Computed values

DFT-PBEsol run on rock-salt LiCl (Fm-3m), (001) surface, 7.7 Å film finished: ionization potential = 7.01 eV
DFT (LDA) run on c-BN, (110) face, t_film = 10.3 Å finished: ionization potential = 6.95 eV
DFT (LDA) run on hexagonal ZnTe (P6_3mc), (11-20) face, t_film = 8.7 Å finished: ionization potential = 5.61 eV; vs observed: ZnTe (phase not stated): ionisation energy 5.76 eV (photothreshold)
DFT-HSE06 run on SnGe4STe4 (R3m), (11-20) face, t_film = 4.2 Å finished: ionization potential = 4.86 eV
DFT-PBEsol run on In2O3 (Pbcn), (100) face, t_film = 4.0 Å finished: ionization potential = 6.11 eV; vs observed: In2O3 (Ia-3): ionisation energy 8.15 eV
DFT (LDA) run on GaLiCl4 (C2/m), nanosheet, 3 ML finished: ionization potential = 7.93 eV
PBE+D3(BJ) run on PbBaH6 (R-3m), (11-20) face, t_film = 10.9 Å finished: ionization potential = 4.69 eV
DFT-PBE run on diamond-cubic Ge, (111) face, 10.0 Å layer with hydrogen surface passivation finished: ionization potential = 4.54 eV
DFT-r2SCAN run on AlCr3O4Cl4, neutral V_Cr (6-fold site) in a sheet, 24-atom supercell (remark: doubtful) finished: ionization potential = 6.74 eV
revPBE run on HfO2 (P42/nmc), (100) surface, 9.0 Å film finished: ionization potential = 4.81 eV
DFT-PBEsol run on MgTaNbO6 (P-421m), (100) surface, 7.1 Å film finished: ionization potential = 7.93 eV
DFT-PBEsol run on Ag2CO3 (P2_1/m), (001) face, t_film = 14.8 Å finished: ionization potential = 6.17 eV